Computed values

r2SCAN predicts that a (112̄0)-oriented Ca₂N surface (space group #166) (3.6 Å thin film) has a surface energy per unit area of 0.70 J m⁻². PET-OMat-S (machine-learned potential) gives a (110)-oriented RuRhAgAl surface (space group #216) (4.4 Å thin film) a surface energy per unit area of 1.41 J m⁻². PET-OMat-S (machine-learned potential) predicts that a (100)-oriented PdNiGe surface (space group #129) (7.2 Å thin film) has a surface energy per unit area of 1.44 J m⁻². MS2 predicts that a (001)-oriented tetragonal BaO₂ surface (13.8 Å thin film) (remark: doubtful: it includes the strain energy of another functional's geometry) has a surface energy per unit area of 0.30 J m⁻².